## Sr2Ca2MgZn3 (space group Fmmm)
r²SCAN results
mean distance from Ca to its 14 nearest neighbours: 3.552 Å